r2SCAN run on Ca-Ag-Au compound Ca₅Ag₄Au [No. 123] finished: elastic tensor component C11 = 61.3 GPa, elastic tensor component C12 = 33.8 GPa, elastic tensor component C13 = 33.5 GPa, elastic tensor component C33 = 60.5 GPa, elastic tensor component C44 = 19.1 GPa, elastic tensor component C66 = 19.0 GPa